Computed values

The band of the rock of CH3 bonded to C (2 modes per cell) at the reacting site after the step O-H* + SiMe3(NEt2) → O-SiMe2(NEt2)* + CH4 on amorphous SiO2 surface model (OH coverage = 4.1 nm⁻²) (1.5 nm² cell) was studied in PBEsol (remark: such values missed their lab check in r2SCAN+rVV10; one small patch, and a learned potential made the glass; the product may have lower forms), where its harmonic wavenumber (intensity-weighted mean) equals 1066 cm-1.